Computed values

| Compound | Space group | Case | expt. | Method | Remark | Result |
|---|---|---|---|---|---|---|
| Sn3GeO8 | Cmmm, orthorhombic | vanadium dopant on a Sn site (site 1 of 2), 1 in 6 | - | HSEsol | - | calculated width of the largest electronic gap close to EF 3.037 eV; calculated highest occupied to lowest unoccupied eigenvalue gap 3.037 eV; total magnetic moment per cell 1 μ_B; largest local spin magnetic moment μ_spin 1.003 μ_B |
| InGaAlAs3 | P3m1, trigonal | Cd dopant on a Ga site (CdGa), 1 in 4 | - | PBEsol+D3 | - | calculated width of the largest electronic gap close to EF 0.262 eV; calculated highest occupied to lowest unoccupied eigenvalue gap 0.000 eV |
| MnFeNi | P3m1 | neutral Fe-on-Mn antisite, 27-atom cell | - | PBEsol | doubtful: the cells may be in different spin or electronic states, so their differences needn't come from the stated change | density of states within about 0.4 eV of the Fermi energy 1.387 states/eV per atom; spin polarisation in the vicinity of the Fermi level 0.84 %; total magnetic moment per cell 2.388 μ_B; largest local spin magnetic moment μ_spin 0.973 μ_B |
| rock-salt ScN (110) surface | - | 9.6 Å film | bulk ScN (rock-salt, Fm-3m): smallest direct gap 2.1 eV | PBE | - | calculated minimum direct band gap 0.818 eV |